When 4-methylamino-3-penten-2-one adsorbed on α-cristobalite SiO2(101) with 4.9 single silanols per nm² (molecularly adsorbed at 0.61 per nm²) is calculated with r²SCAN+rVV10 (remark: this method missed its lab check), the ΔE_ads (negative means binding) is -1.25 eV. We ran r²SCAN+rVV10 on tetragonal (P42/nmc) HfO2 with Si on 9.38% of the cation sites (stress-free, one quasi-random Hf29Si3O64 cell) (remark: not checked against measurements; the tetragonal cell is distorted, and is tetragonal only on average) and found that its minimum pseudocubic lattice parameter is 5.009 Å, its bpc (apc ≤ bpc ≤ cpc) is 5.017 Å and its maximum pseudocubic lattice parameter is 5.218 Å. When the F interstitial (Fᵢ) in diamond cubic Si in Fd-3m (charge +1, C2 symmetry, atom: the defect's F, with 2 Si as neighbours) is calculated with r²SCAN, the Si–F–Si valence angle is 173 °. We ran HSE06 on substitutional Ti on the Mo site (Ti_{Mo}) in 3R-MoS₂ in R3m (remark: a further charge may be stable; this method missed its lab check) and found that its highest stable charge state is 0.00 e and its q_min (lowest stable charge state) is -2 e. We ran HSE06-D3(BJ)//r²SCAN+rVV10 on the reaction S (adatom) + Ge (top layer) → S (top layer) + Ge (adatom) (incorporation of an adatom) on clean Si(001)-2×1, with its top layer of Ge (in-plane supercell area of 2.36 nm²) (remark: not checked against measurements) and found that its incorporation energy (negative if favourable) is -0.36 eV. When substitutional Sn on the Si site (Sn_{Si}) in beta-Si₃N₄ in P6₃/m (q = -2, Sn displaced from the lattice site on relaxation, similar to a vacancy–interstitial complex) is calculated with HSE06 (remark: its small supercell probably lowers the symmetry), the shortest Sn–N distance among the neighbors of Sn and of its initial site is 2.11 Å, the longitudinal spring constant between tin and its nearest nitrogen atom among the neighbors of its relaxed and initial positions is 9.0 eV/Å², the d(Sn–N) for the 2nd–3rd closest N neighboring Sn or its starting site is 2.16 Å, the k_stretch(Sn–N) for the 2nd–3rd nearest N neighbouring Sn or its starting site is 6.8 eV/Å², the interatomic distance between Sn and the 4th nearest of the nitrogen atoms neighboring it or its starting position is 3.61 Å and the radial force constant for the 4th shortest Sn–N contact (counting N atoms neighbouring Sn or its unrelaxed site) is -0.7 eV/Å². When an O atom (bonded to 1 In and 2 Ga at 1.83 to 2.26 Å) in a-InGaZnO₄ at a low density of 5.24 g/cm³ (pristine, quenched model 6) is calculated with r²SCAN (remark: such values missed their lab check; a learned potential made the glass), the ¹⁷O quadrupole coupling C_Q (eQV_zz/h) is 5.22 MHz and the ηQ is 0.38. When an O atom (bonded to 2 In and 1 Zn; to 2 In, 1 Ga and 1 Zn without the defect; 2.11 Å from the defect) at an O vacancy holding one H (charge -1; as H on metal; the missing O was bonded to 3 In and 1 Zn; nearest metals In at 1.7 Å, Zn at 2.1 Å, In at 2.5 Å, In at 2.6 Å and In at 3.4 Å) in a-In–Ga–Zn–O with cation ratio In:Ga:Zn = 5:1:3 is calculated with HSE06 on r²SCAN geometries (remark: such values missed their lab check; a learned potential made the glass; it may ionize in a larger cell; metals trap two of the electrons, and in HSE06 such forms are almost never as stable as charge +1), the ¹⁷O quadrupole coupling C_Q (eQV_zz/h) is 4.29 MHz. We ran ωB97M-V/SMD//B3LYP-D4 on the aqueous oxidation of the Si-B bond of Si(OH)3-BH3⁻ (a cluster model of boron-doped silicon) by H2O2 (3 further explicit waters, etchant at 1 mol/L, one-step oxidation) (remark: this method missed its lab check; probably too high, as this functional overestimates saddles with a long O-O bond) and found that its Gibbs energy of the transition state relative to the separated reactants (Si-O forms, B-O forms, Si-B breaks, O-O breaks and H transfer, 25 °C) is 143.2 kJ/mol. We ran LAK on r²SCAN geometries on an O atom (bonded to 1 In, 1 Ga and 1 Zn; 3.03 Å from the defect) at interstitial H (charge -1; as H on metal; nearest metals In at 1.7 Å, In at 2.0 Å, Ga at 2.6 Å, Ga at 2.7 Å and Ga at 3.5 Å) in a-In–Ga–Zn–O with cation ratio In:Ga:Zn = 3:2:1 (remark: such values missed their lab check; a learned potential made the glass; usually not the lowest form at this charge) and found that its ¹⁷O quadrupole coupling C_Q (eQV_zz/h) is -3.39 MHz. We ran r²SCAN+rVV10//rev-vdW-DF2 on Mo(OH)F₄* → MoF₄* + OH* on Mo(110) (remark: the same calculation in rev-vdW-DF2 missed its lab check) and found that its forward activation barrier from the adsorbed reactant is 0.14 eV. When O interstitial in amorphous In-Ga-Zn-O (In:Ga:Zn = 2:1:3) (at a site where it rests at charge 0 as a peroxide ion, with O bonded to Zn at 1.95 Å, Zn at 1.97 Å, Zn at 2.43 Å, and O bonded to Zn at 1.95 Å, In at 2.22 Å, Fermi level at the conduction band minimum, against ½O2) is calculated with HSE06 (relaxed in HSE06) (remark: a learned potential made the glass; not checked against measurements, and a related check on crystals missed; one site in one model), the energy of formation for charge state 0 is 0.86 eV and the energy of formation for charge state -2 is -0.62 eV. We ran r²SCAN on a Ga atom (neighbours O at 1.85, 1.88 and 1.89 Å; H at 1.58 Å; nearest metal Zn at 2.91 Å; 1.58 Å from the defect) at interstitial H (charge -1; as H on metal; nearest metals Ga at 1.6 Å, Ga at 2.5 Å, Zn at 2.8 Å, Zn at 2.9 Å and Zn at 3.4 Å) in a-In–Ga–Zn–O with cation ratio In:Ga:Zn = 1:3:2 (remark: such values missed their lab check; a learned potential made the glass; usually not the lowest form at this charge; includes a lasting rearrangement of the glass) and found that its C_Q (e²qQ/h) of ⁷¹Ga is -16.5 MHz and its ηQ is 0.88. When the Cu_Ru substitution at the CSL Σ7 (321)[-111] symmetric tilt boundary in RuAl (CsCl structure) (Ru substitutional site, 1.2 Å off the boundary plane, 1 solute/1.00 nm²) is calculated with r²SCAN (remark: not checked against measurements), the solute binding energy relative to a substitutional site in bulk RuAl, negative if bound is 0.05 eV. When a free pair of neutral calcium and mercury atoms (lowest-energy state found, with respect to the isolated atoms) is calculated with scalar-relativistic Hartree-Fock (remark: not checked against measurements), the interaction energy at a separation of 1.3 Å is 54.84 eV, the interaction energy at a separation of 1.4 Å is 38.75 eV, the interaction energy at a separation of 1.5 Å is 27.93 eV, the interaction energy at a separation of 1.6 Å is 20.35 eV, the interaction energy at a separation of 1.8 Å is 11.11 eV and the interaction energy at a separation of 2 Å is 6.281 eV. We ran HSE06 on a Si dangling bond (backed by three Si) near the interface of HfO2/SiO2 on Si(001) (model 2) (0.8 Å beneath the top (001) surface of Si in contact with SiO₂, interface 1) (remark: one site in one model; this method failed its lab check) and found that its vertical trap level ET − EV(Si) for charge 0 → -1 is 1.16 eV, its lattice relaxation energy following the vertical 0 → -1 transition is 0.35 eV, its vertical trap level ET − EV(Si) for charge -1 → 0 is 0.33 eV, its lattice relaxation energy following the vertical -1 → 0 transition is 0.48 eV and its configuration-coordinate difference ΔQ between the 0 and -1 charge states is 4.9 amu^½ Å.